Q: What does GGA-PBEsol give for a neutral K vacancy (site 2 of 2) in K3Ta2PbO9 [P-3m1] (30-atom cell)?
A: The DOS near E_F (about ±0.4 eV) is 0.545 states/eV per atom.

Task: estimate the optB88-vdW result for Rh substituting for Co (next to 5 Hf and 2 Zr) in Hf3ZrCo2 [Pmc21] (1 in 8).
Answer: DOS near E_F (about ±0.4 eV) 0.780 states/eV per atom

Task: estimate the r²SCAN result for SnMnSb2O8 [Cmmm] (remark: not the ground state).
Answer: DOS near E_F (about ±0.4 eV) 0.156 states/eV per atom, spin polarization ratio near the Fermi energy 89.01 % and largest single-site spin moment (m_max) 4.251 μB

Q: What does r²SCAN give for neutral O(i) in IrSr3N3 [P6_3/m] (28 atoms/cell)?
A: The DOS near E_F (about ±0.4 eV) is 0.563 states/eV per atom.

Q: What does GGA-PBEsol give for Y4Co4Ga [C2/m]?
A: The DOS near E_F (about ±0.4 eV) is 1.033 states/eV per atom.

Task: estimate the LDA result for Ga3In4As2Sb5 [P1].
Answer: DOS near E_F (about ±0.4 eV) 0.512 states/eV per atom

Task: estimate the GGA-PBEsol result for a neutral Pd vacancy (next to 1 Al, 6 Pd and 7 Sc) in Sc2Pd3Al [P-3m1] (48-atom cell).
Answer: DOS near E_F (about ±0.4 eV) 0.585 states/eV per atom

Task: estimate the LDA result for Sb3AsTe3 [C2/m].
Answer: DOS near E_F (about ±0.4 eV) 0.189 states/eV per atom

Task: estimate the r²SCAN result for HgCdOSe [Pca2_1].
Answer: DOS near E_F (about ±0.4 eV) 0.245 states/eV per atom

Task: estimate the optB88-vdW result for Hf2Si (dihafnium silicide) [I4/mcm].
Answer: DOS near E_F (about ±0.4 eV) 0.460 states/eV per atom

Task: estimate the GGA-PBEsol result for anti-CdI2-type dititanium oxide.
Answer: DOS near E_F (about ±0.4 eV) 0.429 states/eV per atom

Task: estimate the SOGGA result for neutral V(Pd) (14-fold site) in Sn2Pd3Sc2 [R3m] (28 atoms/cell).
Answer: DOS near E_F (about ±0.4 eV) 0.587 states/eV per atom